At the r2SCAN level, the point defect Si_Al (site 5 of 7) in GaAl₇P₇As [Cm] (7.14% Si doping) shows a calculated widest band gap in the vicinity of the Fermi level of 1.607 eV and a calculated gap between the highest occupied and lowest unoccupied levels of 0.000 eV.
At the rVV10 level, Ca₂CdI₆ [P3̄1m] shows a stiffness matrix element C13 of 10.24 GPa, a stiffness matrix element C33 of 24.12 GPa, a stiffness matrix element C44 of 6.32 GPa and a polycrystalline Poisson's ratio ν (Hill average) of 0.294.
At the PBEsol level, the neutral point defect Sb_Mn in LiMnSb [P4/nmm] (24-atom supercell, referenced to the pure elements) shows a formation energy of 1.13 eV.
According to HSE06, V₉Te₈ [P1] (remark: doubtful: the cells may differ in a second way, such as a distortion that only some of them made, so their differences needn't come from the stated change) has an electronic density of states near the Fermi level (within about 0.4 eV) of 0.421 states/eV per atom.
At the PBEsol level, Au₄Cu₃(100) [I4/mmm] (thickness t = 5.8 Å) shows a specific surface energy of 1.31 J/m2.
According to r²SCAN+D3(BJ), Cs₃AuGe₄(100) [Pmmn] (thickness t = 17.8 Å) has an ionization energy of 2.50 eV.
At the HISS level, BaTeS₃ [Pnma] shows a calculated energy gap of 3.12 eV.
At the LDA level, InGa₃Al₄Sb₇As [P1] (remark: doubtful: it includes the strain energy of another functional's geometry) shows an energy of mixing ΔE_mix (reference states: InGa₃Al₄As₈ and InGa₃Al₄Sb₈, both in space group C2) of 8.169 meV atom⁻¹.
According to r²SCAN+rVV10, the neutral point defect Nᵢ in tantalum(IV) carbide [I4/mmm] (32-atom supercell at -1.6% equibiaxial strain parallel to (001), C-rich growth conditions) (remark: doubtful: it includes the strain energy of another functional's geometry) has a formation energy of 4.78 eV.
According to PBEsol, YRuO₃(001) [Pnma] (thickness t = 7.7 Å) has an electronic density of states near the Fermi level (within about 0.2 eV) of 0.629 states/eV per atom, a spin polarisation in the vicinity of the Fermi level of -8.23 % and a largest single-site spin moment (m_max) of 1.365 μB.
According to HSE06, the point defect Cd_Zn in trizinc dinitride [Ia3̄] (site fraction 1/24) (remark: doubtful: it includes the strain energy of another functional's geometry) has a substitutional energy of 1.23 eV.
According to LDA, the (010) surface of Ta5Ru [Cmmm] (13.7 Å film) has a work function Φ of 4.55 eV.
According to rVV10, the (11-20) surface of Mg2B [P-3m1] (7.8 Å film) has a work function Φ of 3.88 eV.
According to r²SCAN+SOC, the neutral point defect La_Cu (4-fold site) in La₂PdCu₃Al₄ [P4̄m2] (40-atom supercell) has an electronic density of states near the Fermi level (within about 0.4 eV) of 0.571 states/eV per atom.
According to r2SCAN, BaTa₃NbO₆ [Pmmm] has a crystallographic density Dx of 10.05 g/cm³, a mean nearest-neighbour (NN) spacing of 2.163 angstrom, an average distance from Nb to its 4 nearest neighbors of 2.118 angstrom and an average distance from Ta to its 4 nearest neighbors of 2.097 angstrom.
According to r²SCAN+SOC, the point defect Ga_Zn in Zr₅ZnSn₃ [P6₃/mcm] (site fraction 1/4) has an electronic density of states near the Fermi level (within about 0.4 eV) of 0.647 states/eV per atom.